First-principles data

| compound | symmetry | functional | remark | energy of mixing from Zr5Se4 and Zr5S4 in the I4/m structure [meV/atom] |
|---|---|---|---|---|
| Zr5Se3S | Cm | SOGGA11 | doubtful: it includes the strain energy of another functional's geometry | 2.013 |